Computed values

1. AlN, interstitial iron, charge +1, 3 unpaired electrons: HSE06 hybrid DFT d(Fe–Al) for the 4th–6th nearest Al atoms 2.44 Å, radial spring constant between iron and the 4th to 6th closest aluminum atoms 4.7 eV/Å²